Relaxed structures from a DFT study of SiMe3(OH) adsorbed on bare monoclinic ZrO2(-111)

They can include metastable forms and reference structures, such as a clean host or a free molecule. Learned potentials proposed many of the starting structures, and made any amorphous part.

A slab (C3H10O73SiZr36), relaxed in r2SCAN+rVV10 with the first 36 atoms held:
123
Lattice="11.9703 0 0 -4.9808 11.1149 0 0 0 30" pbc="T T F"
O 8.003 3.232 5
O 2.352 6.937 5
O -3.298 10.642 5
O 10.682 0.442 5.446
O 5.032 4.147 5.446
O -0.619 7.852 5.446
O 4.436 0.532 5.537
O -1.214 4.237 5.537
O 5.106 7.942 5.537
O 8.232 0.659 5.926
Zr 9.528 2.347 5.899
O 2.582 4.364 5.926
Zr 3.877 6.052 5.899
O -3.069 8.069 5.926
Zr -1.773 9.757 5.899
O 1.8 2.027 6.142
O 8.12 5.732 6.142
O 2.47 9.437 6.142
Zr 3.832 2.599 6.155
Zr -1.819 6.304 6.155
Zr 4.501 10.009 6.155
Zr 6.307 0.128 6.431
Zr 0.589 0.353 6.428
Zr 0.657 3.833 6.431
Zr 6.909 4.058 6.428
Zr 6.976 7.538 6.431
Zr 1.258 7.763 6.428
O 5.876 2.143 6.948
O 0.226 5.848 6.948
O 6.546 9.553 6.948
O -0.562 2.257 7.149
O 5.758 5.962 7.149
O 0.108 9.667 7.149
O 8.593 3.098 7.498
O 2.943 6.803 7.498
O -2.708 10.508 7.498
O 3.769 2.947 8.141
O -1.885 6.639 8.135
O 4.439 10.347 8.143
O 6.691 0.207 8.514
O 1.039 3.906 8.513
O 7.356 7.625 8.507
O 0.245 0.301 8.734
O 6.562 4.004 8.736
O 0.913 7.713 8.731
Zr 5.537 2.068 9.05
Zr -0.099 5.771 9.057
Zr 6.205 9.471 9.051
O 4.258 0.47 9.233
O 4.919 7.881 9.237
Zr -0.281 2.279 9.292
O -1.385 4.173 9.271
Zr 6.048 5.993 9.288
Zr 0.391 9.693 9.289
Zr 8.614 3.599 9.514
Zr 2.957 7.293 9.531
Zr -2.685 11.01 9.507
O 9.72 1.713 9.56
O 4.099 5.425 9.6
O -1.577 9.145 9.566
Zr 8.447 0.117 9.763
Zr 2.799 3.844 9.769
Zr -2.855 7.54 9.75
O 1.779 1.89 10.088
O 8.108 5.59 10.069
O 2.447 9.287 10.085
O 7.294 1.972 10.303
O 1.657 5.679 10.289
O -4.009 9.386 10.301
O -1.074 6.738 10.623
O 4.573 2.952 10.667
O 5.254 10.382 10.676
O -0.319 2.6 11.342
O 6.094 6.508 11.304
O 0.388 10.12 11.332
O -2.423 11.048 11.649
O 8.901 3.625 11.657
O 3.201 7.329 11.696
O 8.104 0.03 11.864
O 2.452 3.728 11.863
O -3.177 7.45 11.861
Zr 1.452 1.796 12.343
Zr 7.677 2.042 12.384
Zr 7.745 5.54 12.389
Zr 2.092 9.21 12.393
Zr -3.618 9.47 12.388
O -0.008 5.169 12.512
Zr 2.023 5.727 12.47
Zr -1.144 6.964 12.616
Zr 4.52 3.283 12.651
O 6.56 3.85 12.687
Zr 5.181 10.701 12.661
O 0.244 0.169 12.8
O 0.884 7.51 12.814
O 5.755 1.506 12.873
Zr -1.226 3.544 12.86
Zr 5.128 7.243 12.887
O 6.425 8.941 12.853
Zr -0.525 10.924 12.922
O 4.05 5.34 13.131
O 9.545 1.647 13.293
O -1.762 9.086 13.285
O 3.295 1.712 13.356
O -2.344 5.44 13.387
O 3.981 9.157 13.358
O 0.415 2.821 13.832
O 6.663 6.377 13.813
O 1.01 10.062 13.822
H 1.171 3.94 14.317
O 1.763 4.814 14.493
H 4.981 4.145 15.26
H 2.701 7.388 15.423
H 3.858 2.752 15.474
H 4.356 6.754 15.64
C 4.15 3.738 15.849
Si 2.701 4.923 15.878
C 3.32 6.685 15.989
H 4.539 3.588 16.86
H 3.319 7.038 17.023
H 1.161 3.482 17.155
C 1.565 4.489 17.286
H 0.722 5.181 17.336
H 2.082 4.52 18.248

A slab (C3H10O73SiZr36), relaxed in r2SCAN+rVV10 with the first 36 atoms held:
123
Lattice="11.9703 0 0 -4.9808 11.1149 0 0 0 30" pbc="T T F"
O 8.003 3.232 5
O 2.352 6.937 5
O -3.298 10.642 5
O 10.682 0.442 5.446
O 5.032 4.147 5.446
O -0.619 7.852 5.446
O 4.436 0.532 5.537
O -1.214 4.237 5.537
O 5.106 7.942 5.537
O 8.232 0.659 5.926
Zr 9.528 2.347 5.899
O 2.582 4.364 5.926
Zr 3.877 6.052 5.899
O -3.069 8.069 5.926
Zr -1.773 9.757 5.899
O 1.8 2.027 6.142
O 8.12 5.732 6.142
O 2.47 9.437 6.142
Zr 3.832 2.599 6.155
Zr -1.819 6.304 6.155
Zr 4.501 10.009 6.155
Zr 6.307 0.128 6.431
Zr 0.589 0.353 6.428
Zr 0.657 3.833 6.431
Zr 6.909 4.058 6.428
Zr 6.976 7.538 6.431
Zr 1.258 7.763 6.428
O 5.876 2.143 6.948
O 0.226 5.848 6.948
O 6.546 9.553 6.948
O -0.562 2.257 7.149
O 5.758 5.962 7.149
O 0.108 9.667 7.149
O 8.593 3.098 7.498
O 2.943 6.803 7.498
O -2.708 10.508 7.498
O 3.768 2.959 8.143
O -1.885 6.643 8.132
O 4.442 10.354 8.143
O 6.694 0.209 8.515
O 1.04 3.895 8.513
O 7.357 7.629 8.505
O 0.25 0.306 8.734
O 6.562 4.007 8.735
O 0.913 7.717 8.734
Zr 5.531 2.075 9.051
Zr -0.087 5.769 9.059
Zr 6.202 9.47 9.052
O 4.256 0.471 9.214
O 4.915 7.884 9.231
Zr -0.284 2.283 9.294
O -1.383 4.171 9.272
Zr 6.05 6.002 9.289
Zr 0.397 9.696 9.289
Zr 8.611 3.601 9.502
Zr 2.951 7.283 9.546
Zr -2.679 11.003 9.491
O 9.721 1.717 9.56
O 4.108 5.427 9.608
O -1.569 9.145 9.573
Zr -2.852 7.539 9.745
Zr 8.448 0.122 9.76
Zr 2.798 3.864 9.781
O 1.789 1.887 10.092
O 8.108 5.591 10.064
O 2.454 9.286 10.089
O 7.294 1.979 10.302
O 1.658 5.675 10.269
O -4.005 9.39 10.298
O -1.083 6.719 10.619
O 4.563 2.945 10.673
O 5.263 10.389 10.675
O 6.113 6.559 11.294
O 0.407 10.163 11.324
O -0.303 2.598 11.36
O 8.923 3.625 11.641
O -2.41 11.054 11.634
O 3.206 7.329 11.722
O 8.117 0.043 11.859
O 2.439 3.726 11.886
O -3.167 7.462 11.857
Zr 1.517 1.76 12.275
Zr 7.677 2.041 12.383
Zr 7.741 5.558 12.376
Zr 2.106 9.209 12.374
Zr -3.611 9.474 12.385
O -0.013 5.148 12.531
O 6.577 3.856 12.642
Zr 2.028 5.721 12.568
Zr -1.135 6.968 12.606
Zr 4.534 3.294 12.659
O 0.858 7.536 12.732
Zr 5.197 10.719 12.657
O 0.264 0.198 12.793
Zr -1.276 3.572 12.819
O 5.777 1.516 12.915
Zr 5.133 7.257 12.892
O 6.44 8.964 12.869
Zr -0.502 10.921 12.934
O 4.132 5.323 13.06
O 3.3 1.699 13.346
O 9.56 1.672 13.292
O -1.753 9.097 13.276
O 3.996 9.181 13.338
O -2.352 5.433 13.37
O 6.686 6.389 13.803
O 1.026 10.053 13.818
O 0.421 2.793 13.901
H 0.932 3.536 14.289
O 1.863 5.189 14.528
H 5.003 4.13 15.221
H 3.684 2.916 15.426
H 3.278 7.677 15.352
H 4.814 6.754 15.493
C 4.118 3.846 15.807
Si 2.859 5.246 15.833
C 3.796 6.876 15.887
H 4.485 3.626 16.814
H 3.925 7.234 16.912
H 1.247 4.125 17.338
C 1.792 5.072 17.353
H 1.055 5.877 17.4
H 2.383 5.103 18.271

A slab (C3H10O73SiZr36), relaxed in r2SCAN+rVV10 with the first 36 atoms held:
123
Lattice="11.9703 0 0 -4.9808 11.1149 0 0 0 30" pbc="T T F"
O 8.003 3.232 5
O 2.352 6.937 5
O -3.298 10.642 5
O 10.682 0.442 5.446
O 5.032 4.147 5.446
O -0.619 7.852 5.446
O 4.436 0.532 5.537
O -1.214 4.237 5.537
O 5.106 7.942 5.537
O 8.232 0.659 5.926
Zr 9.528 2.347 5.899
O 2.582 4.364 5.926
Zr 3.877 6.052 5.899
O -3.069 8.069 5.926
Zr -1.773 9.757 5.899
O 1.8 2.027 6.142
O 8.12 5.732 6.142
O 2.47 9.437 6.142
Zr 3.832 2.599 6.155
Zr -1.819 6.304 6.155
Zr 4.501 10.009 6.155
Zr 6.307 0.128 6.431
Zr 0.589 0.353 6.428
Zr 0.657 3.833 6.431
Zr 6.909 4.058 6.428
Zr 6.976 7.538 6.431
Zr 1.258 7.763 6.428
O 5.876 2.143 6.948
O 0.226 5.848 6.948
O 6.546 9.553 6.948
O -0.562 2.257 7.149
O 5.758 5.962 7.149
O 0.108 9.667 7.149
O 8.593 3.098 7.498
O 2.943 6.803 7.498
O -2.708 10.508 7.498
O 3.768 2.953 8.13
O -1.874 6.655 8.143
O 4.44 10.381 8.141
O 6.69 0.191 8.512
O 1.041 3.925 8.506
O 7.368 7.62 8.513
O 0.241 0.303 8.735
O 6.562 4.016 8.737
O 0.922 7.72 8.735
Zr 6.201 9.486 9.046
Zr 5.561 2.068 9.062
Zr -0.115 5.764 9.052
O -1.407 4.18 9.217
O 4.921 7.884 9.183
O 4.264 0.463 9.25
Zr -0.27 2.3 9.286
Zr 6.05 5.996 9.291
Zr 0.387 9.697 9.293
Zr 8.6 3.579 9.544
Zr 2.976 7.304 9.488
Zr -2.689 11.013 9.501
O 9.761 1.724 9.616
O 4.092 5.442 9.603
O -1.573 9.127 9.57
Zr 8.443 0.168 9.78
Zr 2.804 3.831 9.751
Zr -2.85 7.534 9.759
O 1.786 1.888 10.063
O 8.108 5.583 10.088
O 2.462 9.305 10.09
O 7.306 1.974 10.261
O 1.652 5.691 10.297
O -4.006 9.386 10.3
O 4.538 2.965 10.63
O -1.058 6.673 10.678
O 5.221 10.343 10.666
O -0.203 2.875 11.287
O 6.091 6.551 11.306
O 0.392 10.053 11.36
O 3.254 7.377 11.633
O -2.361 11.03 11.628
O 8.889 3.624 11.718
O 8.087 0.046 11.899
O 2.488 3.767 11.868
O -3.169 7.457 11.864
Zr 2.205 9.184 12.269
Zr 1.427 1.859 12.367
Zr 7.766 5.517 12.357
Zr 2.042 5.784 12.377
Zr -3.612 9.455 12.38
O 6.485 3.881 12.535
O 0.266 0.158 12.594
O 5.655 1.464 12.628
Zr 7.696 2.054 12.577
Zr 4.513 3.281 12.627
Zr 5.217 10.72 12.64
Zr -1.119 7.011 12.66
O 0.935 7.621 12.761
Zr -0.607 10.993 12.817
Zr -1.176 3.548 12.891
O 0.129 5.268 12.885
Zr 5.16 7.242 12.924
O 6.468 8.944 12.96
O 9.8 1.595 13.091
O 3.901 5.426 13.254
O -1.731 9.093 13.292
O 3.283 1.708 13.357
O -2.321 5.469 13.352
O 3.98 9.143 13.362
O 0.371 2.683 13.799
O 6.661 6.319 13.813
O 1.078 10.162 13.922
H 1.595 10.806 14.426
O 7.556 2.071 14.561
H 5.407 4.321 14.929
H 4.57 2.724 15.183
C 5.277 3.458 15.593
H 8.182 4.812 15.901
Si 6.946 2.677 15.95
H 4.794 3.849 16.493
C 8.1 3.982 16.61
H 6.028 0.525 16.795
H 9.101 3.573 16.775
C 6.732 1.276 17.166
H 7.684 0.772 17.352
H 7.749 4.394 17.559
H 6.351 1.631 18.127

A slab (C3H10O73SiZr36), relaxed in r2SCAN+rVV10 with the first 36 atoms held:
123
Lattice="11.9703 0 0 -4.9808 11.1149 0 0 0 30" pbc="T T F"
O 8.003 3.232 5
O 2.352 6.937 5
O -3.298 10.642 5
O 10.682 0.442 5.446
O 5.032 4.147 5.446
O -0.619 7.852 5.446
O 4.436 0.532 5.537
O -1.214 4.237 5.537
O 5.106 7.942 5.537
O 8.232 0.659 5.926
Zr 9.528 2.347 5.899
O 2.582 4.364 5.926
Zr 3.877 6.052 5.899
O -3.069 8.069 5.926
Zr -1.773 9.757 5.899
O 1.8 2.027 6.142
O 8.12 5.732 6.142
O 2.47 9.437 6.142
Zr 3.832 2.599 6.155
Zr -1.819 6.304 6.155
Zr 4.501 10.009 6.155
Zr 6.307 0.128 6.431
Zr 0.589 0.353 6.428
Zr 0.657 3.833 6.431
Zr 6.909 4.058 6.428
Zr 6.976 7.538 6.431
Zr 1.258 7.763 6.428
O 5.876 2.143 6.948
O 0.226 5.848 6.948
O 6.546 9.553 6.948
O -0.562 2.257 7.149
O 5.758 5.962 7.149
O 0.108 9.667 7.149
O 8.593 3.098 7.498
O 2.943 6.803 7.498
O -2.708 10.508 7.498
O 3.77 2.968 8.14
O -1.884 6.653 8.13
O 4.444 10.356 8.143
O 6.697 0.209 8.514
O 1.039 3.895 8.512
O 7.359 7.63 8.506
O 0.252 0.308 8.735
O 6.562 4.008 8.735
O 0.912 7.721 8.735
Zr 5.532 2.075 9.047
Zr -0.091 5.773 9.063
Zr 6.204 9.469 9.052
O 4.253 0.475 9.192
O 4.915 7.885 9.224
Zr -0.283 2.285 9.293
O -1.384 4.169 9.263
Zr 6.051 6.004 9.286
Zr 0.398 9.7 9.291
Zr 8.611 3.602 9.501
Zr 2.95 7.282 9.544
Zr -2.676 11.009 9.489
O 9.724 1.716 9.564
O 4.111 5.428 9.612
O -1.563 9.15 9.592
Zr 8.451 0.122 9.76
Zr 2.793 3.871 9.777
Zr -2.847 7.539 9.751
O 1.793 1.894 10.091
O 8.107 5.593 10.064
O 2.456 9.285 10.091
O 7.294 1.975 10.301
O 1.657 5.679 10.259
O -4 9.396 10.299
O -1.103 6.696 10.625
O 4.555 2.938 10.667
O 5.264 10.383 10.678
O 6.113 6.566 11.29
O 0.43 10.23 11.312
O -0.288 2.614 11.361
O 8.933 3.619 11.631
O -2.401 11.078 11.635
O 3.23 7.323 11.721
O 8.127 0.043 11.863
O 2.437 3.745 11.893
O -3.164 7.468 11.868
Zr 1.53 1.77 12.272
Zr 7.685 2.042 12.381
Zr 7.744 5.561 12.371
Zr 2.113 9.216 12.361
Zr -3.609 9.487 12.381
Zr 4.543 3.308 12.643
O 6.582 3.86 12.608
O -0.013 5.158 12.561
Zr 2.037 5.743 12.574
Zr -1.139 6.977 12.625
O 0.844 7.569 12.591
Zr 5.2 10.714 12.661
O 0.267 0.206 12.781
Zr -1.277 3.579 12.812
O 5.792 1.529 12.948
Zr 5.141 7.25 12.89
O 6.444 8.968 12.875
Zr -0.495 10.941 12.927
O 4.136 5.303 13.105
O 9.565 1.676 13.292
O -1.752 9.126 13.258
O 3.309 1.732 13.361
O -2.365 5.414 13.361
O 3.997 9.171 13.352
O 6.689 6.389 13.8
O 1.012 10.028 13.815
O 0.416 2.78 13.915
H 0.931 3.46 14.378
O 1.821 5.594 14.555
H -0.21 7.993 14.961
H -1.09 6.423 15.218
C -0.35 7.129 15.62
H 2.616 8.371 15.77
Si 1.297 6.285 15.941
H -0.801 7.525 16.535
C 2.534 7.562 16.502
H 3.524 7.116 16.632
H 0.336 4.207 16.905
C 1.074 4.948 17.224
H 2.013 4.421 17.406
H 2.247 8.016 17.454
H 0.733 5.36 18.177

A slab (C3H10O73SiZr36), relaxed in r2SCAN+rVV10 with the first 36 atoms held:
123
Lattice="11.9703 0 0 -4.9808 11.1149 0 0 0 30" pbc="T T F"
O 8.003 3.232 5
O 2.352 6.937 5
O -3.298 10.642 5
O 10.682 0.442 5.446
O 5.032 4.147 5.446
O -0.619 7.852 5.446
O 4.436 0.532 5.537
O -1.214 4.237 5.537
O 5.106 7.942 5.537
O 8.232 0.659 5.926
Zr 9.528 2.347 5.899
O 2.582 4.364 5.926
Zr 3.877 6.052 5.899
O -3.069 8.069 5.926
Zr -1.773 9.757 5.899
O 1.8 2.027 6.142
O 8.12 5.732 6.142
O 2.47 9.437 6.142
Zr 3.832 2.599 6.155
Zr -1.819 6.304 6.155
Zr 4.501 10.009 6.155
Zr 6.307 0.128 6.431
Zr 0.589 0.353 6.428
Zr 0.657 3.833 6.431
Zr 6.909 4.058 6.428
Zr 6.976 7.538 6.431
Zr 1.258 7.763 6.428
O 5.876 2.143 6.948
O 0.226 5.848 6.948
O 6.546 9.553 6.948
O -0.562 2.257 7.149
O 5.758 5.962 7.149
O 0.108 9.667 7.149
O 8.593 3.098 7.498
O 2.943 6.803 7.498
O -2.708 10.508 7.498
O 3.769 2.959 8.143
O -1.884 6.643 8.132
O 4.442 10.354 8.143
O 6.694 0.209 8.515
O 1.041 3.895 8.513
O 7.357 7.628 8.505
O 0.25 0.306 8.734
O 6.562 4.007 8.735
O 0.913 7.717 8.734
Zr 5.531 2.075 9.051
Zr -0.087 5.768 9.059
Zr 6.203 9.469 9.052
O 4.256 0.471 9.214
O 4.914 7.884 9.23
Zr -0.284 2.283 9.294
O -1.382 4.171 9.271
Zr 6.05 6.002 9.288
Zr 0.397 9.696 9.289
Zr 8.611 3.601 9.502
Zr 2.951 7.283 9.546
Zr -2.679 11.002 9.491
O 9.722 1.717 9.561
O 4.109 5.428 9.609
O -1.569 9.144 9.573
Zr -2.852 7.539 9.745
Zr 8.448 0.122 9.76
Zr 2.799 3.864 9.782
O 1.789 1.887 10.092
O 8.109 5.59 10.064
O 2.454 9.287 10.089
O 7.294 1.979 10.302
O 1.658 5.674 10.27
O -4.005 9.39 10.298
O -1.082 6.718 10.62
O 4.563 2.945 10.674
O 5.263 10.388 10.675
O 6.115 6.562 11.292
O 0.407 10.163 11.324
O -0.302 2.601 11.36
O 8.924 3.625 11.641
O -2.41 11.053 11.634
O 3.205 7.33 11.721
O 8.117 0.043 11.859
O 2.44 3.726 11.887
O -3.166 7.462 11.857
Zr 1.518 1.76 12.275
Zr 7.677 2.041 12.382
Zr 7.742 5.559 12.375
Zr 2.106 9.209 12.374
Zr -3.611 9.474 12.384
O -0.012 5.148 12.536
O 6.577 3.857 12.639
Zr 2.029 5.721 12.568
Zr -1.134 6.969 12.607
Zr 4.535 3.295 12.66
O 0.859 7.536 12.734
Zr 5.196 10.719 12.657
O 0.264 0.198 12.791
Zr -1.276 3.572 12.819
O 5.777 1.517 12.915
Zr 5.134 7.259 12.889
O 6.441 8.965 12.87
Zr -0.502 10.921 12.934
O 4.133 5.325 13.054
O 3.3 1.697 13.345
O 9.56 1.673 13.292
O -1.753 9.097 13.276
O 3.997 9.181 13.338
O -2.352 5.433 13.37
O 6.685 6.389 13.802
O 1.026 10.053 13.818
O 0.421 2.792 13.902
H 0.934 3.533 14.289
O 1.875 5.183 14.529
H 5.039 4.15 15.189
H 3.735 2.915 15.38
H 3.272 7.673 15.377
H 4.819 6.766 15.496
C 4.159 3.845 15.772
Si 2.881 5.23 15.826
C 3.802 6.869 15.898
H 4.531 3.613 16.774
H 3.932 7.213 16.928
H 1.296 4.063 17.323
C 1.834 5.014 17.354
H 1.092 5.812 17.434
H 2.438 5.025 18.264
